First-principles data

## MnAu8Cu2 (C2/m)
r2SCAN results
remark: without LO-TO splitting
maximum zone-center phonon frequency (no LO-TO splitting): 182 cm^-1

## Ba4 Bi2 S1 (C2/m, No. 12)
PBEsol results
remark: without LO-TO splitting
maximum zone-center phonon frequency (no LO-TO splitting): 178 cm^-1

## Co1 Mn2 O6 (P-31m, No. 162)
rVV10 results
remark: doubtful; without LO-TO splitting
maximum zone-center phonon frequency (no LO-TO splitting): 581 cm^-1

## Au2 Ga1 La1 Si1 (P4/nmm, No. 129)
PET-MAD-S 1.6 (machine-learned potential) results
remark: without LO-TO splitting
maximum zone-center phonon frequency (no LO-TO splitting): 387 cm^-1

## Mo1 Pd7 (I4/mmm, No. 139)
PBEsol results
remark: without LO-TO splitting
maximum zone-center phonon frequency (no LO-TO splitting): 222 cm^-1

## Co1 Ir2 Zn1 (R3m, No. 160)
MACE-MPA-0 (machine-learned potential) results
remark: without LO-TO splitting
maximum zone-center phonon frequency (no LO-TO splitting): 228 cm^-1

## HfZrTiS6 (Cm)
PET-OMat-S+D3(BJ) (machine-learned potential) results
remark: without LO-TO splitting
maximum zone-center phonon frequency (no LO-TO splitting): 354 cm^-1

## Cd1 Fr1 P1 (P4/nmm, No. 129)
PBEsol results
remark: without LO-TO splitting
maximum zone-center phonon frequency (no LO-TO splitting): 246 cm^-1

## Au4 Hf1 Mg3 (P4/mmm, No. 123)
PBEsol results
remark: without LO-TO splitting
maximum zone-center phonon frequency (no LO-TO splitting): 268 cm^-1

## Pt3 Rh1 Ru4 (P4mm, No. 99)
PET-OMAD-S (machine-learned potential) results
remark: without LO-TO splitting
maximum zone-center phonon frequency (no LO-TO splitting): 246 cm^-1

## MgPb2S2Se (P-3m1)
PBEsol results
remark: without LO-TO splitting
maximum zone-center phonon frequency (no LO-TO splitting): 245 cm^-1

## Cr₂GaC (chromium gallium carbide) (R3m, No. 160)
PBEsol results
remark: without LO-TO splitting
maximum zone-center phonon frequency (no LO-TO splitting): 693 cm^-1

## Co1 Ir1 Ti6 (I4/mmm, No. 139)
PET-OMat-S (machine-learned potential) results
remark: without LO-TO splitting
maximum zone-center phonon frequency (no LO-TO splitting): 271 cm^-1

## Hf3 Pd2 Ru1 (P4/mmm, No. 123)
PBEsol results
remark: without LO-TO splitting
maximum zone-center phonon frequency (no LO-TO splitting): 182 cm^-1

## Ag2 Br6 Tc1 (R-3, No. 148)
rVV10 results
remark: without LO-TO splitting
maximum zone-center phonon frequency (no LO-TO splitting): 210 cm^-1

## Al9 Ta1 Ti2 (C2/m, No. 12)
EAM (force field) results
remark: without LO-TO splitting
maximum zone-center phonon frequency (no LO-TO splitting): 293 cm^-1

## Ca4 P1 Sn1 (P4/mmm, No. 123)
PET-OMat-S (machine-learned potential) results
remark: without LO-TO splitting
maximum zone-center phonon frequency (no LO-TO splitting): 205 cm^-1

## Cu4 La5 Zn1 (P4/mmm, No. 123)
PBEsol results
remark: without LO-TO splitting
maximum zone-center phonon frequency (no LO-TO splitting): 126 cm^-1

## Mo3 Ta5 (P4/mmm, No. 123)
MACE-MPA-0 (machine-learned potential) results
remark: without LO-TO splitting
maximum zone-center phonon frequency (no LO-TO splitting): 219 cm^-1

## Au1 Ni3 Sn3 (Cm, No. 8)
PET-OMat-S (machine-learned potential) results
remark: without LO-TO splitting
maximum zone-center phonon frequency (no LO-TO splitting): 226 cm^-1

## LiTaIrAl (F-43m)
PET-MAD-S 1.6 (machine-learned potential) results
remark: without LO-TO splitting
maximum zone-center phonon frequency (no LO-TO splitting): 431 cm^-1

## Ag1 Al2 Cu2 (P4/mbm, No. 127)
PET-MAD-S 1.6 (machine-learned potential) results
remark: without LO-TO splitting
maximum zone-center phonon frequency (no LO-TO splitting): 345 cm^-1

## Pd5 Te1 (C2/m, No. 12)
PET-OMat-S (machine-learned potential) results
remark: without LO-TO splitting
maximum zone-center phonon frequency (no LO-TO splitting): 198 cm^-1

## K1 Na1 O2 Tl2 (Cm, No. 8)
PBEsol results
remark: without LO-TO splitting
maximum zone-center phonon frequency (no LO-TO splitting): 349 cm^-1